CoO (space group F-43m), parallel spins by PBEsol → lattice constant a 4.351 Å, density 6.044 g/cm³, mean distance to the nearest neighbour 1.884 Å; vs observed: CoO (Fm-3m): density 6.44 g/cm³ (single crystal, 298 K); CoO (zinc blende, F-43m): a = 4.544 Å
Ga2TeS (space group P-3m1), -1.6% uniaxial strain along [1-100] by HSE06+D3 → lattice constant a 3.796 Å, lattice constant c 33.10 Å, density 4.762 g/cm³, mean distance to the nearest neighbour 2.449 Å, shortest distance from S to its first shell of neighbours 2.386 Å, longest distance from S to its first shell of neighbours 2.407 Å
AuLaCaSSe2 (space group Cmcm), 2 GPa by r²SCAN → lattice constant a 4.089 Å, lattice constant b 13.24 Å, lattice constant c 10.69 Å, density 6.494 g/cm³, mean distance to the nearest neighbour 2.690 Å, shortest distance from Au to its first shell of neighbours 2.567 Å
4H-ZnS (space group P6_3mc) by PBEsol → lattice constant a 3.787 Å, lattice constant c 12.40 Å, density 4.204 g/cm³, mean distance to the nearest neighbour 2.320 Å; vs observed: a = 3.814, c = 12.46 Å (4H); ZnS (phase not stated): density 4.079 g/cm³ (300 K)